Task: estimate the PBE0 result for ordered Cs$_{0.5}$Rb$_{0.5}$AlS$_2$ (C2, monoclinic) (remark: doubtful: it includes the strain energy of another functional's geometry).
Answer: alloy formation enthalpy from the C2/c parent compounds RbAlS$_2$ and CsAlS$_2$ 3.019 meV per atom